Task: estimate the AM05 result for a lithium atom occupying a gallium lattice site in Al2GaCa2 (C2/m, No. 12) (1-in-6 replacement).
Answer: mean density of states in a window of roughly ±0.4 eV centred on EF 0.533 states/eV per atom

Task: estimate the rVV10 result for Sb substituting for Se (6-fold site) in Ge2Se3 (R-3m) (1 in 21).
Answer: mean density of states in a window of roughly ±0.4 eV centred on EF 0.476 states/eV per atom

Q: What does DFT (LDA) give for Cu2Rh5 (Immm, No. 71)?
A: The mean density of states in a window of roughly ±0.4 eV centred on EF is 1.301 states/eV per atom.

In the lab, Fe2NiO4 (inverse spinel, Fd-3m) shows an ordered moment of 4.73 μB (for Fe, octahedral B site, neutron diffraction).
Q: What does DFT-PBEsol give for inverse spinel Fe2NiO4 (Imma, No. 74) (remark: doubtful)?
A: The mean density of states in a window of roughly ±0.4 eV centred on EF is 0.556 states/eV per atom, the electron spin polarization in an energy window around EF is -80.47 % and the maximum site-projected spin moment is 3.221 μB.

Q: What does DFT-HSE06 give for a sodium atom occupying an aluminum lattice site in Al2CuO4 (I41/amd, No. 141) (1-in-8 replacement)?
A: The mean density of states in a window of roughly ±0.4 eV centred on EF is 0.078 states/eV per atom, the electron spin polarization in an energy window around EF is -95.34 %, the total spin moment ms of the cell is 6 μB and the maximum site-projected spin moment is 0.944 μB.

Task: estimate the DFT-PBEsol result for a bismuth atom occupying a tin lattice site (site 3 of 3) in Sn7Ru5 (I4mm, No. 107) (4.76% Bi doping) (remark: doubtful: the average over energy may be far from the value at the Fermi level itself, and can even change the other way).
Answer: mean density of states in a window of roughly ±0.4 eV centred on EF 0.707 states/eV per atom

Task: estimate the DFT-r2SCAN result for a chromium atom occupying a tantalum lattice site (6-fold site) in epsilon-TaN (P-62m, No. 189) (16.7% Cr doping) (remark: doubtful: the cells may differ in a second way, such as a distortion that only some of them made, so their differences needn't come from the stated change).
Answer: mean density of states in a window of roughly ±0.4 eV centred on EF 0.279 states/eV per atom, electron spin polarization in an energy window around EF 67.88 %, total spin moment ms of the cell 1.556 μB and maximum site-projected spin moment 2.102 μB

Q: What does DFT (LDA) give for Zr2S (P-3m1, No. 164)?
A: The mean density of states in a window of roughly ±0.4 eV centred on EF is 0.531 states/eV per atom.

Q: What does r2SCAN+D3(BJ) give for an arsenic atom occupying a tin lattice site in SnNbTi2 (Fm-3m, No. 225) (1-in-8 replacement)?
A: The mean density of states in a window of roughly ±0.4 eV centred on EF is 0.672 states/eV per atom.

Q: What does r2SCAN+D3(BJ) give for a neutral interstitial boron atom in W4VO12 (I4/mmm, No. 139) (34-atom simulation cell)?
A: The mean density of states in a window of roughly ±0.4 eV centred on EF is 0.276 states/eV per atom, the electron spin polarization in an energy window around EF is 26.82 %, the total spin moment ms of the cell is 5.767 μB and the maximum site-projected spin moment is 2.371 μB.

Q: What does DFT-HSE06 give for a copper atom occupying an iron lattice site in CoFe3Si4 (R3, No. 146) (1-in-12 replacement)?
A: The mean density of states in a window of roughly ±0.4 eV centred on EF is 0.175 states/eV per atom, the electron spin polarization in an energy window around EF is 34.73 %, the total spin moment ms of the cell is 14.67 μB and the maximum site-projected spin moment is 1.848 μB.

Task: estimate the DFT (LDA) result for SnInSb (P3m1, No. 156).
Answer: mean density of states in a window of roughly ±0.4 eV centred on EF 0.420 states/eV per atom

Task: estimate the SG4 result for MoWSi2 (P4mm, No. 99).
Answer: mean density of states in a window of roughly ±0.4 eV centred on EF 0.325 states/eV per atom

Q: What does optB88-vdW give for an antimony atom occupying a tin lattice site in Sn2Ir (Fm-3m, No. 225) (1-in-16 replacement)?
A: The mean density of states in a window of roughly ±0.4 eV centred on EF is 0.432 states/eV per atom.

Q: What does DFT-HSE06 give for neutral antisite ruthenium on the aluminum sublattice in AlRu4Ti3 (Pmmm, No. 47) (32-atom simulation cell) (remark: doubtful: the average over energy may be far from the value at the Fermi level itself, and can even change the other way)?
A: The mean density of states in a window of roughly ±0.4 eV centred on EF is 0.278 states/eV per atom.

Task: estimate the DFT-PBEsol result for neutral antisite cobalt on the silicon sublattice (site 4 of 4) in NiCo3Si8 (C2/m, No. 12) (36-atom simulation cell).
Answer: mean density of states in a window of roughly ±0.4 eV centred on EF 0.355 states/eV per atom and electron spin polarization in an energy window around EF -3.47 %

Task: estimate the GAM result for Co2Rh2MoTa3 (Fmm2, No. 42).
Answer: mean density of states in a window of roughly ±0.4 eV centred on EF 0.939 states/eV per atom and energy of mixing ΔE_mix (reference states: Mo2RhCo and Ta2RhCo, both in space group Pmmm) -6.915 meV per atom

Q: What does BEEF-vdW give for V6W5Mo (Immm)?
A: The mean density of states in a window of roughly ±0.4 eV centred on EF is 0.900 states/eV per atom.

Q: What does DFT-HSE06 give for a neutral zinc-site vacancy (4-fold site) in Zn3Au4MgBa2 (P-4m2, No. 115) (30-atom simulation cell)?
A: The mean density of states in a window of roughly ±0.4 eV centred on EF is 0.408 states/eV per atom.

Q: What does DFT-PBEsol give for an indium atom occupying a gold lattice site (site 3 of 5) in ZnCu3Au12 (P4/mmm, No. 123) (4.17% In doping) (remark: doubtful)?
A: The mean density of states in a window of roughly ±0.4 eV centred on EF is 0.295 states/eV per atom.

Q: What does DFT-r2SCAN give for Zn3Pt3PdMn (Pmmm, No. 47)?
A: The mean density of states in a window of roughly ±0.4 eV centred on EF is 0.227 states/eV per atom, the electron spin polarization in an energy window around EF is -12.33 %, the Voigt–Reuss–Hill shear modulus is 71.61 GPa, the aggregate Young's modulus Y (VRH) is 189.9 GPa, the maximum site-projected spin moment is 4.171 μB and the energy of mixing ΔE_mix (reference states: MnPd4Zn3 and MnPt4Zn3, both in space group Pmmm) is -12.72 meV per atom.

Task: estimate the HISS result for a neutral titanium-site vacancy in Ga4Ti2Ca (I4/mmm, No. 139) (28-atom simulation cell).
Answer: mean density of states in a window of roughly ±0.4 eV centred on EF 0.468 states/eV per atom

Task: estimate the DFT-r2SCAN result for a tellurium atom occupying a selenium lattice site (site 1 of 4) in TaZr2TiSe8 (C2/m, No. 12) (1-in-16 replacement).
Answer: mean density of states in a window of roughly ±0.4 eV centred on EF 0.356 states/eV per atom

Q: What does DFT (LDA) give for Zn2Pu (Fd-3m, No. 227)?
A: The mean density of states in a window of roughly ±0.4 eV centred on EF is 1.813 states/eV per atom, the electron spin polarization in an energy window around EF is 68.50 % and the maximum site-projected spin moment is 4.941 μB.